Relaxed structures from a DFT study of Te on P's site at the In core of the 30° Shockley partial in InP (F-43m)

They can include metastable forms and reference structures, such as a clean host or a free molecule. Learned potentials proposed many of the starting structures, and made any amorphous part.

The defect in the dipole's cell (In288P287Te, charge +1), relaxed in r2SCAN:
576
Lattice="22.3452 -20.4671 0.9988 21.172 20.4671 -0.9253 0 0 16.707" pbc="T T T"
P 13.005 9.783 -0.407
In 27.545 7.219 -0.251
P 27.511 9.775 -0.254
In 15.436 10.616 -0.278
In 29.904 10.647 -0.338
P 15.467 13.181 -0.256
P 17.895 6.384 -0.229
P 25.141 6.373 -0.193
In 20.313 7.224 -0.192
P 20.284 9.78 -0.209
In 22.698 10.626 -0.202
P 22.7 13.183 -0.164
In 17.892 14.03 -0.175
In 25.105 14.034 -0.198
In 25.214 3.818 -0.131
P 17.97 16.594 -0.08
P 25.131 16.59 -0.115
In 20.396 17.47 -0.059
In 15.858 0.441 0.034
In 22.933 0.413 0.024
P 13.522 -0.48 0.139
In 27.992 -2.981 0.236
In 13.548 -3.035 0.293
P 30.504 -7.253 0.391
P 32.916 -3.797 0.366
In 11.175 -6.566 0.486
In 32.919 -6.38 0.481
P 11.226 -4.051 0.495
P 8.735 -7.28 0.622
In 6.347 -3.005 0.739
In 35.385 -3.234 0.793
P 6.398 -0.443 0.873
In 4.067 0.47 0.994
P 42.967 -0.437 1.103
Te 35.583 -0.395 1.218
In 40.585 0.452 1.177
P 4.41 3.004 1.245
In 6.863 3.832 1.306
P 6.922 6.387 1.421
In 35.92 3.881 1.518
P 9.977 -0.638 1.632
P 35.971 6.432 1.556
In 9.361 7.199 1.618
P 11.893 2.92 1.717
P 33.5 3.176 1.709
In 31.138 7.296 1.706
P 31.127 9.839 1.733
In 11.794 10.656 1.665
In 14.303 3.823 1.843
P 14.245 6.38 1.763
P 28.76 6.386 1.833
In 16.67 7.221 1.85
P 16.655 9.78 1.821
In 26.31 10.626 1.841
In 28.821 3.827 1.9
P 21.524 6.375 1.904
In 23.934 7.222 1.895
P 23.903 9.778 1.883
In 19.075 10.626 1.879
P 19.093 13.187 1.916
P 26.305 13.182 1.875
In 21.509 14.041 1.933
P 31.195 -0.473 1.997
P 19.183 2.973 1.953
P 26.425 2.969 1.962
In 21.594 3.82 1.97
P 21.569 16.6 2.025
In 23.981 17.467 1.999
P 24.168 -0.444 2.11
In 12.246 0.409 2.143
In 19.344 0.425 2.134
In 26.565 0.416 2.071
In 21.949 -16.611 2.25
P 16.944 -0.428 2.184
P 19.532 -17.462 2.298
P 22.009 -14.055 2.335
In 24.427 -13.208 2.341
In 21.993 -6.392 2.339
P 21.926 -3.838 2.262
In 17.101 -2.98 2.299
In 24.338 -2.994 2.27
In 17.202 -13.185 2.396
P 24.444 -10.65 2.372
P 17.2 -10.634 2.426
In 19.61 -9.79 2.375
In 26.865 -9.81 2.418
P 26.851 -7.25 2.386
P 19.581 -7.236 2.358
In 14.751 -6.402 2.448
P 14.707 -3.846 2.408
P 29.227 -3.844 2.359
In 31.646 -2.963 2.415
In 29.27 -6.403 2.464
In 9.963 -3.102 2.478
In 33.297 0.788 2.521
P 31.725 -10.693 2.562
In 12.372 -9.814 2.568
P 12.355 -7.266 2.61
P 34.159 -7.232 2.6
In 7.531 -6.434 2.718
In 36.603 -6.444 2.836
P 7.559 -3.883 2.776
In 7.83 0.43 2.803
P 36.657 -3.874 2.92
In 39.104 -3.015 3.006
P 2.982 -0.44 3.101
P 39.38 -0.459 3.241
In 0.6 0.439 3.161
P 8.138 2.929 3.377
In 37.07 0.49 3.553
P 37.107 3.037 3.601
In 10.595 3.722 3.746
P 10.585 6.306 3.728
In 34.775 7.277 3.663
In 32.362 4.031 3.842
P 32.338 6.547 3.808
In 13.002 7.206 3.834
P 13.006 9.78 3.773
In 29.921 10.663 3.834
In 27.552 7.238 3.922
P 27.523 9.793 3.92
In 15.434 10.619 3.903
P 15.462 13.184 3.934
P 15.526 2.968 3.969
P 30.035 2.966 3.977
In 17.954 3.814 4.026
In 25.213 3.822 4.042
P 17.889 6.371 3.95
P 25.15 6.378 3.981
In 20.307 7.219 3.987
P 20.287 9.778 3.968
In 22.701 10.63 3.974
P 22.716 13.191 4.01
In 17.885 14.036 4.005
In 25.126 14.049 3.978
In 30.073 0.382 4.139
P 22.813 2.969 4.065
P 17.941 16.599 4.102
P 25.193 16.612 4.059
In 20.368 17.459 4.12
P 27.697 -0.46 4.21
P 20.579 -0.439 4.207
In 15.66 0.424 4.236
In 22.97 0.418 4.19
P 23.136 -17.471 4.336
In 25.558 -16.609 4.341
In 20.718 -2.99 4.346
In 18.348 -16.593 4.405
P 25.631 -14.054 4.434
In 20.807 -13.196 4.43
P 23.205 -7.242 4.436
In 18.377 -6.392 4.449
P 18.316 -3.84 4.38
P 25.557 -3.85 4.379
In 27.973 -3.001 4.422
P 13.221 -0.436 4.369
P 18.395 -14.041 4.476
In 28.056 -13.21 4.501
P 20.814 -10.64 4.463
P 28.091 -10.648 4.517
In 16.001 -9.793 4.526
In 23.229 -9.797 4.457
P 15.974 -7.243 4.519
In 25.623 -6.405 4.464
In 13.475 -2.986 4.475
P 13.602 -10.65 4.621
In 30.518 -9.802 4.63
P 30.529 -7.227 4.569
P 32.98 -3.737 4.553
In 11.112 -6.357 4.671
In 32.948 -6.329 4.66
P 11.057 -3.766 4.688
P 8.731 -7.253 4.797
In 6.436 -2.998 4.906
In 35.44 -2.987 5.011
P 6.743 -0.439 4.996
In 4.301 0.429 5.135
P 42.9 -0.448 5.29
In 33.567 0.686 5.276
In 40.524 0.431 5.378
P 4.45 2.983 5.411
P 35.804 -0.476 5.523
In 6.888 3.817 5.462
P 6.935 6.379 5.584
In 35.947 3.941 5.72
P 35.976 6.477 5.751
In 9.366 7.203 5.786
In 11.795 10.667 5.839
P 11.842 2.885 5.924
P 33.56 3.151 5.899
P 14.231 6.356 5.944
In 31.128 7.316 5.917
P 31.123 9.855 5.919
In 14.275 3.792 6.032
In 28.807 3.835 6.042
P 28.753 6.393 6.006
In 16.659 7.208 6.026
P 16.653 9.769 5.996
In 26.309 10.62 6.017
P 19.19 2.972 6.126
P 26.413 2.971 6.137
In 21.601 3.819 6.145
P 21.527 6.373 6.078
In 23.937 7.219 6.068
P 23.902 9.775 6.058
In 19.073 10.622 6.052
P 19.097 13.183 6.086
P 26.299 13.174 6.057
In 21.513 14.04 6.104
P 31.435 -0.392 6.207
P 21.576 16.599 6.187
In 23.987 17.477 6.154
P 16.967 -0.438 6.28
P 24.134 -0.448 6.307
In 19.361 0.423 6.268
In 26.518 0.418 6.287
In 21.934 -16.609 6.43
P 21.921 -3.839 6.45
P 19.522 -17.477 6.478
P 22.004 -14.053 6.513
In 24.419 -13.197 6.52
P 24.446 -10.64 6.548
P 19.58 -7.232 6.543
In 21.992 -6.393 6.522
P 14.708 -3.855 6.534
P 29.251 -3.82 6.533
In 17.1 -2.988 6.455
In 24.332 -2.996 6.454
In 17.213 -13.172 6.581
P 17.204 -10.623 6.614
In 19.613 -9.785 6.558
In 26.869 -9.798 6.597
P 26.863 -7.238 6.562
In 14.756 -6.409 6.605
In 29.286 -6.384 6.638
In 31.67 -2.918 6.585
In 12.105 0.402 6.564
P 31.729 -10.688 6.735
In 12.373 -9.82 6.703
P 12.358 -7.273 6.698
P 34.16 -7.223 6.776
In 7.526 -6.449 6.906
In 9.927 -3.101 6.917
In 36.593 -6.409 7.012
P 7.528 -3.903 6.997
P 36.648 -3.846 7.11
In 39.089 -2.994 7.199
P 3.015 -0.428 7.187
In 7.687 0.448 7.228
In 0.624 0.438 7.277
P 39.311 -0.44 7.452
In 36.926 0.465 7.626
P 8.094 2.966 7.579
P 9.935 -0.629 7.742
P 37.107 3.017 7.774
In 10.564 3.743 7.941
P 10.577 6.322 7.906
In 34.754 7.303 7.853
P 13.007 9.786 7.946
In 32.347 3.931 7.99
P 32.346 6.479 7.976
In 12.998 7.212 8.009
In 29.903 10.651 8.02
P 15.556 2.973 8.141
P 29.991 3.006 8.142
P 17.897 6.381 8.124
In 27.544 7.22 8.104
P 20.286 9.779 8.143
P 27.511 9.776 8.1
In 15.436 10.623 8.073
In 22.699 10.625 8.15
P 15.47 13.187 8.094
In 30.155 0.459 8.238
P 22.809 2.966 8.247
In 17.969 3.831 8.197
In 25.213 3.819 8.225
P 25.14 6.374 8.161
In 20.314 7.223 8.161
P 22.702 13.182 8.187
In 17.894 14.038 8.175
In 25.107 14.034 8.154
P 25.132 16.589 8.236
P 17.97 16.598 8.264
In 20.395 17.468 8.29
P 20.529 -0.434 8.395
P 27.77 -0.437 8.353
In 15.859 0.44 8.387
In 22.931 0.414 8.383
P 23.146 -17.473 8.501
In 25.568 -16.612 8.498
In 20.699 -2.985 8.524
P 13.523 -0.48 8.493
In 18.34 -16.609 8.585
P 25.635 -14.056 8.599
In 20.805 -13.199 8.61
P 20.819 -10.643 8.64
In 23.233 -9.796 8.636
P 23.214 -7.24 8.612
In 18.362 -6.386 8.629
In 25.631 -6.396 8.639
P 18.292 -3.831 8.56
P 25.572 -3.84 8.554
In 13.548 -3.035 8.647
In 27.989 -2.981 8.593
P 18.396 -14.052 8.655
In 28.064 -13.222 8.667
P 28.092 -10.657 8.691
In 15.984 -9.786 8.707
P 15.953 -7.232 8.701
P 30.527 -7.232 8.745
P 32.974 -3.748 8.724
P 13.571 -10.613 8.805
In 30.518 -9.806 8.804
In 11.175 -6.565 8.838
In 32.945 -6.331 8.837
P 11.226 -4.05 8.848
P 8.735 -7.277 8.977
In 6.349 -3.006 9.091
In 35.414 -2.933 9.187
P 6.402 -0.443 9.224
In 4.072 0.471 9.343
P 42.97 -0.441 9.447
In 40.579 0.427 9.51
P 35.602 -0.397 9.621
P 4.413 3.005 9.598
In 6.865 3.834 9.658
P 6.924 6.39 9.774
In 35.925 3.9 9.88
P 35.969 6.447 9.915
P 9.978 -0.638 9.985
In 9.362 7.203 9.97
In 11.796 10.664 10.016
P 11.893 2.92 10.07
P 33.522 3.136 10.06
P 14.246 6.379 10.115
In 31.136 7.299 10.071
P 31.126 9.843 10.091
In 14.304 3.822 10.196
P 28.758 6.389 10.189
In 16.671 7.219 10.2
In 23.933 7.223 10.249
P 16.658 9.776 10.167
P 23.902 9.779 10.237
In 19.077 10.626 10.23
In 26.309 10.627 10.195
P 26.304 13.183 10.23
P 31.258 -0.453 10.345
P 19.182 2.973 10.307
P 26.423 2.97 10.318
In 21.594 3.821 10.324
In 28.818 3.83 10.255
P 21.523 6.376 10.257
P 19.096 13.186 10.264
In 21.511 14.039 10.284
In 26.566 0.416 10.435
P 21.572 16.598 10.373
In 23.983 17.467 10.35
P 16.943 -0.427 10.539
P 24.169 -0.443 10.467
In 12.247 0.409 10.496
In 19.343 0.425 10.489
P 19.538 -17.482 10.65
In 21.945 -16.614 10.601
P 21.925 -3.838 10.617
In 24.337 -2.993 10.625
P 22.009 -14.058 10.688
In 24.426 -13.208 10.694
P 24.446 -10.651 10.725
In 19.61 -9.79 10.729
P 19.582 -7.236 10.711
P 26.855 -7.249 10.739
In 21.993 -6.392 10.693
P 29.229 -3.841 10.712
In 17.1 -2.98 10.653
In 31.645 -2.953 10.743
In 33.498 0.667 10.686
In 17.201 -13.185 10.752
P 17.201 -10.633 10.78
In 26.866 -9.808 10.77
In 14.75 -6.4 10.802
In 29.275 -6.399 10.813
P 14.707 -3.845 10.762
In 9.963 -3.102 10.831
P 31.728 -10.688 10.914
In 12.369 -9.808 10.925
P 12.354 -7.261 10.965
P 34.164 -7.225 10.95
In 7.531 -6.432 11.073
P 7.559 -3.882 11.13
In 36.599 -6.411 11.167
P 36.669 -3.848 11.248
In 7.829 0.429 11.156
In 39.114 -3.009 11.356
P 2.99 -0.441 11.448
In 0.609 0.438 11.5
P 39.377 -0.458 11.578
In 36.987 0.379 11.658
P 8.137 2.928 11.73
P 37.105 2.96 11.923
In 34.768 7.283 12.017
In 10.595 3.722 12.098
P 10.585 6.305 12.08
P 13.007 9.778 12.122
In 32.375 3.993 12.175
P 32.342 6.52 12.157
In 13.002 7.204 12.185
In 15.435 10.614 12.245
In 29.92 10.665 12.19
P 15.526 2.969 12.322
P 30.035 2.968 12.328
P 17.888 6.371 12.303
P 25.148 6.38 12.335
In 20.307 7.22 12.34
In 27.55 7.24 12.277
P 20.286 9.779 12.321
P 27.521 9.795 12.275
In 22.7 10.631 12.328
P 15.467 13.176 12.257
In 25.124 14.05 12.332
P 22.811 2.97 12.419
In 17.953 3.814 12.38
In 25.211 3.824 12.396
P 22.715 13.192 12.365
In 17.888 14.03 12.354
P 17.954 16.59 12.448
P 25.191 16.613 12.413
In 22.969 0.419 12.544
In 30.116 0.389 12.473
In 20.377 17.457 12.47
P 27.729 -0.453 12.558
P 20.578 -0.439 12.561
In 15.659 0.424 12.59
P 23.139 -17.472 12.685
In 18.324 -16.621 12.743
In 25.56 -16.609 12.692
P 18.316 -3.839 12.734
P 25.559 -3.848 12.732
In 20.718 -2.99 12.7
P 13.22 -0.435 12.722
P 18.391 -14.061 12.825
P 25.632 -14.054 12.786
In 20.8 -13.204 12.781
P 20.813 -10.646 12.815
In 23.227 -9.8 12.809
P 23.205 -7.243 12.789
In 18.377 -6.392 12.802
In 25.624 -6.404 12.815
In 13.475 -2.986 12.829
In 27.975 -2.996 12.772
In 28.057 -13.21 12.854
P 28.091 -10.648 12.87
In 16 -9.793 12.879
P 15.974 -7.243 12.872
P 30.531 -7.227 12.92
P 32.99 -3.738 12.889
P 13.599 -10.645 12.977
In 30.519 -9.802 12.982
In 11.111 -6.355 13.027
In 32.951 -6.326 13.008
P 11.056 -3.765 13.043
P 8.73 -7.251 13.152
In 6.435 -2.998 13.26
In 35.456 -2.991 13.337
P 6.742 -0.439 13.35
In 4.298 0.428 13.489
In 33.586 0.667 13.485
P 42.92 -0.451 13.63
In 40.549 0.432 13.684
P 35.837 -0.479 13.777
P 4.448 2.982 13.765
In 6.887 3.815 13.816
P 6.933 6.376 13.937
In 35.948 3.924 14.011
P 35.978 6.463 14.092
In 9.365 7.198 14.138
P 33.571 3.11 14.231
In 11.793 10.656 14.189
P 11.841 2.885 14.278
P 14.23 6.356 14.297
In 31.132 7.307 14.259
P 16.65 9.771 14.346
P 31.124 9.847 14.27
In 14.274 3.792 14.386
In 28.805 3.835 14.388
P 21.525 6.375 14.433
P 28.754 6.393 14.358
In 16.658 7.209 14.378
In 23.935 7.22 14.423
P 23.901 9.776 14.413
In 19.072 10.621 14.406
In 26.308 10.621 14.372
P 19.095 13.182 14.44
P 26.297 13.175 14.412
P 31.475 -0.383 14.547
P 19.189 2.973 14.481
P 26.413 2.97 14.488
In 21.6 3.82 14.499
In 21.511 14.041 14.458
P 21.575 16.601 14.544
In 23.987 17.477 14.51
P 16.966 -0.437 14.634
In 19.36 0.424 14.622
In 26.528 0.416 14.627
P 24.142 -0.447 14.657
P 19.524 -17.478 14.82
In 21.935 -16.61 14.777
P 21.923 -3.839 14.803
In 17.1 -2.989 14.808
In 24.334 -2.996 14.806
P 22.004 -14.054 14.864
In 17.211 -13.177 14.923
In 24.419 -13.198 14.871
P 24.445 -10.641 14.901
In 19.613 -9.787 14.909
In 26.868 -9.8 14.949
P 19.58 -7.234 14.896
P 26.861 -7.239 14.914
In 21.992 -6.393 14.874
P 14.708 -3.856 14.888
P 29.251 -3.822 14.883
In 31.666 -2.913 14.901
In 12.103 0.402 14.917
P 17.203 -10.627 14.964
In 14.756 -6.41 14.959
In 29.283 -6.386 14.985
P 31.726 -10.694 15.088
In 12.372 -9.82 15.059
P 12.358 -7.273 15.053
P 34.158 -7.234 15.126
In 36.604 -6.459 15.342
In 7.524 -6.448 15.261
In 9.926 -3.1 15.271
P 7.527 -3.902 15.352
P 36.677 -3.895 15.415
In 39.111 -3.019 15.547
P 3.011 -0.428 15.543
In 0.619 0.439 15.632
In 7.684 0.447 15.583
In 37.108 0.539 15.7
P 39.409 -0.466 15.79
P 8.092 2.965 15.933
P 9.933 -0.628 16.096
P 37.12 3.047 16.095
In 34.758 7.288 16.195
In 10.563 3.741 16.295
In 32.347 3.919 16.306
P 10.575 6.32 16.26
P 32.349 6.468 16.319
In 12.997 7.209 16.363
P 15.555 2.974 16.495
P 29.991 3.004 16.49
In 30.16 0.46 16.56
P 22.81 2.966 16.6
In 17.968 3.833 16.551
P 20.531 -0.434 16.747
P 27.775 -0.437 16.698
P 23.141 -17.473 16.853
In 18.358 -16.589 16.924
In 25.565 -16.615 16.852
P 18.293 -3.832 16.913
P 25.575 -3.839 16.907
In 20.699 -2.985 16.877
P 25.631 -14.059 16.952
P 18.401 -14.038 17.003
In 20.812 -13.194 16.961
In 28.06 -13.229 17.02
P 28.084 -10.666 17.044
P 20.821 -10.639 16.993
In 23.235 -9.794 16.989
P 23.215 -7.238 16.966
In 18.362 -6.388 16.981
In 25.632 -6.395 16.991
In 15.984 -9.789 17.057
P 15.953 -7.235 17.054
P 13.574 -10.625 17.156
In 30.509 -9.825 17.158
